When Dion–Jacobson Nb₃Sr₂RbO₁₀ is calculated with DFT-r2SCAN, the hole mass (in the ab plane) is 2.4 m_e. We ran DFT-r2SCAN on Pd4BiSe in Imma and found that its reflectance (450 nm) is 50 %, its reflectance (550 nm) is 52 %, its reflectance (633 nm) is 57 % and its reflectance (650 nm) is 58 %.